[mBEEF] SrRhZn (P-6m2): volume = 23.5 Å³ per atom
[r2SCAN] VCrIr3Co3 (P-6m2) (remark: doubtful): volume = 12.7 Å³ per atom
[HSE03] Ta2CB (P-6m2): volume = 13.6 Å³ per atom
[MACE-MPA-0 (machine-learned potential)] MoGeAs (P4/nmm): volume = 16.6 Å³ per atom